Simulation summary

We ran r2SCAN+rVV10 on LiB (P6_3/mmc, No. 194) and found that its heat of formation is -0.2 eV atom⁻¹.
When ordered RuGe0.25Si0.75 (P2_1, No. 4) (under an applied pressure of 10 GPa) is calculated with hybrid DFT (HSE06) (remark: doubtful: the step to a band edge, which was taken from another method's bands, may not hold here), the calculated direct band gap is 0.780 eV.